Simulation summary

PET-OMat-S (machine-learned potential) gives Co2Pt3Ni [C2/m] (-0.5% biaxial strain in the (001) plane) an energy relative to the unstrained cell of 0.651 meV/atom and a mean in-plane stress, positive in tension of -1.550 GPa.
MACE-MPA-0+D3(BJ) (machine-learned potential) predicts that IrCoSi2 [P21] (+2.4% biaxial strain in the (001) plane) has an energy relative to the unstrained cell of 15.58 meV/atom and a mean in-plane stress, positive in tension of 8.473 GPa.
DFT-r2SCAN predicts that LiAgF4 [P21/c] (+4.5% uniaxial strain along [100]) has an energy relative to the unstrained cell of 4.601 meV/atom and a uniaxial stress, positive in tension of 2.575 GPa.
DFT-PBEsol predicts that Y2ScGaAlN5 [Cm] (+1.5% uniaxial strain along [100], other dimensions held) has an energy relative to the unstrained cell of 2.473 meV/atom and a uniaxial stress, positive in tension of 4.791 GPa.
MACE-MPA-0 (machine-learned potential) predicts that Ir2Co5Ni [C2/m] (+0.8% uniaxial strain along [100]) has an energy relative to the unstrained cell of 0.796 meV/atom and a uniaxial stress, positive in tension of 2.645 GPa.
rigid-ion Morse (force field) gives Ba2ZrTiO6 [P4/mmm] (+1% uniaxial strain along [110]) an energy relative to the unstrained cell of 0.850 meV/atom and a uniaxial stress, positive in tension of 1.947 GPa.
MACE-MPA-0 (machine-learned potential) predicts that MnCoPdNi [Pmmm] (+0.5% biaxial strain in the (001) plane) has an energy relative to the unstrained cell of 0.399 meV/atom and a mean in-plane stress, positive in tension of 0.985 GPa.
DFT-PBEsol predicts that InGaPAs [Pm] (+3% biaxial strain in the (100) plane, other dimensions held) has an energy relative to the unstrained cell of 20.05 meV/atom and a mean in-plane stress, positive in tension of 4.226 GPa.
GFN1-xTB (tight binding) gives Sn2Si3CGe4 [Imm2] (+1% biaxial strain in the (001) plane) an energy relative to the unstrained cell of 1.386 meV/atom and a mean in-plane stress, positive in tension of 1.030 GPa.
DFT-PBEsol predicts that Ga2Al2SnO8 [C2/m] (+2% biaxial strain in the (100) plane) has an energy relative to the unstrained cell of 8.666 meV/atom and a mean in-plane stress, positive in tension of 6.121 GPa.
bond-order (force field) predicts that Cd2SeTe [P3m1] (+1.5% biaxial strain in the (0001) plane) has an energy relative to the unstrained cell of 3.665 meV/atom and a mean in-plane stress, positive in tension of 1.230 GPa.
PET-OMAD-S (machine-learned potential) predicts that hcp Cd [P63/mmc] (-3% biaxial strain in the (0001) plane) has an energy relative to the unstrained cell of 13.79 meV/atom and a mean in-plane stress, positive in tension of -4.044 GPa.
SevenNet-l3i5 (machine-learned potential) predicts that YScGaN3 [P3m1] (-2.4% biaxial strain in the (0001) plane) has an energy relative to the unstrained cell of 16.92 meV/atom and a mean in-plane stress, positive in tension of -9.572 GPa.
PET-OMAD-S (machine-learned potential) predicts that Ga3PO7 [R3m] (+3% biaxial strain in the (0001) plane, other dimensions held) has an energy relative to the unstrained cell of 19.83 meV/atom and a mean in-plane stress, positive in tension of 8.948 GPa.
MACE-MPA-0 (machine-learned potential) gives PtIr3GeSi3 [Pm] (+2.4% uniaxial strain along [010]) an energy relative to the unstrained cell of 3.463 meV/atom and a uniaxial stress, positive in tension of 3.101 GPa.
DFT-r2SCAN predicts that zinc-blende GaBi (-0.8% uniaxial strain along [001]) has an energy relative to the unstrained cell of 0.261 meV/atom and a uniaxial stress, positive in tension of -0.334 GPa.
MACE-MPA-0 (machine-learned potential) gives Ti7NiSi8 [Cm] (+1.6% biaxial strain in the (100) plane, other dimensions held) an energy relative to the unstrained cell of 6.985 meV/atom and a mean in-plane stress, positive in tension of 4.663 GPa.
PET-OMat-S+D3(BJ) (machine-learned potential) predicts that Ti2Sn2S7Se [P3m1] (+1.6% uniaxial strain along [1-100]) (remark: doubtful: the cells may differ in a second way, such as a distortion that only some of them made, so their differences needn't come from the stated change) has an energy relative to the unstrained cell of 1.896 meV/atom and a uniaxial stress, positive in tension of 1.781 GPa.
DFT-PBE gives SnSi7Ge8 [Cm] (+1.2% biaxial strain in the (100) plane) an energy relative to the unstrained cell of 3.328 meV/atom and a mean in-plane stress, positive in tension of 1.922 GPa.
RPBE predicts that tetragonal BaTiO3 [P4mm] (-2.4% biaxial strain in the (001) plane) has an energy relative to the unstrained cell of 8.825 meV/atom and a mean in-plane stress, positive in tension of -3.501 GPa.
SevenNet-0 (machine-learned potential) predicts that Ga2AsBi [P-4m2] (-1.5% biaxial strain in the (110) plane) has an energy relative to the unstrained cell of 1.970 meV/atom and a mean in-plane stress, positive in tension of -0.761 GPa.
rigid-ion Morse (force field) predicts that TiSiO4 [F-43m] (+1.5% biaxial strain in the (001) plane) has an energy relative to the unstrained cell of 2.434 meV/atom and a mean in-plane stress, positive in tension of 1.294 GPa.
r²SCAN+D3(BJ) gives WMo3S8 [Pmm2] (+2% biaxial strain in the (010) plane) an energy relative to the unstrained cell of 12.18 meV/atom and a mean in-plane stress, positive in tension of 5.504 GPa.
PET-OMat-S (machine-learned potential) gives TaW2Mo2 [C2/m] (+1.6% biaxial strain in the (001) plane) an energy relative to the unstrained cell of 9.576 meV/atom and a mean in-plane stress, positive in tension of 5.906 GPa.
MEAM (force field) predicts that rock-salt TiN (+1% uniaxial strain along [110]) has an energy relative to the unstrained cell of 1.427 meV/atom and a uniaxial stress, positive in tension of 4.761 GPa.
revPBE predicts that CdHgSTe [P3m1] (+1.6% biaxial strain in the (0001) plane, other dimensions held) has an energy relative to the unstrained cell of 3.826 meV/atom and a mean in-plane stress, positive in tension of 1.154 GPa.
DFT-PBE predicts that Sc3In2N5 [I4/mmm] (-2% biaxial strain in the (001) plane) has an energy relative to the unstrained cell of 11.38 meV/atom and a mean in-plane stress, positive in tension of -7.726 GPa.
PET-OMat-S (machine-learned potential) gives Ni2Si [Pnma] (+3% uniaxial strain along [100]) an energy relative to the unstrained cell of 3.159 meV/atom and a uniaxial stress, positive in tension of 2.854 GPa.
MACE-MPA-0 (machine-learned potential) predicts that WMo5 [P4/mmm] (-1.6% uniaxial strain along [001]) has an energy relative to the unstrained cell of 5.384 meV/atom and a uniaxial stress, positive in tension of -6.806 GPa.
PBE+D3(BJ) gives WMoS2Se2 [Cm] (+3.6% shear strain between [010] and [001]) an energy relative to the unstrained cell of 6.376 meV/atom and a shear stress of 3.075 GPa.
DFT-PBEsol gives La2WO6 [P212121] (-1% uniaxial strain along [010]) an energy relative to the unstrained cell of 0.639 meV/atom and a uniaxial stress, positive in tension of -1.216 GPa.
MACE-MPA-0 (machine-learned potential) gives alpha-Ga2O3 [R-3c] (+1.6% biaxial strain in the (0001) plane, other dimensions held) an energy relative to the unstrained cell of 7.636 meV/atom and a mean in-plane stress, positive in tension of 7.395 GPa.